## theta-Al2O3 in C2/m, N on O's site next to a vacancy of O, charge 0, spin 1/2, on the O site with 3 Al at a mean 1.83 Å and the O site with 4 Al at a mean 1.93 Å, about Cs symmetry, nucleus: O with 3 Al at 1.75 to 1.88 Å, 1.75 Å from the atom with the most spin, mean of 2 alike
r2SCAN on HSE06 geometries results
remark: this charge is never the stable one
C$_{Q}$(¹⁷O): 3.88 MHz
Voronoi atomic spin population ρ: 0.040 electrons